solid Ga2(C2H6NO)2(Me)4 (C2H6NO has SMILES CN(C)[O-]), crystalline molecular solid, P21/c symmetry, primitive-cell Z = 2
functional: rev-vdW-DF2
average Ga–O bond length: 1.922 Å
average Ga–C bond length: 1.980 Å
average Ga–N bond length: 2.101 Å
nearest O–H distance between neighboring molecules: 2.42 Å
shortest H···H contact between neighboring molecules: 2.26 Å
nearest C–H distance between neighboring molecules: 2.91 Å

amorphous Ga2O3
functional: DFT-r2SCAN
remark: a learned potential made the glass
average Ga-O bond length: 1.913 Å
average coordination number of Ga: 4.60
average coordination number of O: 3.07